First-principles data

## LaPdZnGa2 (No. 119)
r2SCAN results
ρ_calc: 7.626 g/cm3
mean nearest-neighbor separation: 2.693 Å
cell parameter a: 4.376 Å
lattice parameter c: 10.24 Å
mean distance d_avg of the 4 nearest atoms from the Pd site: 2.546 Å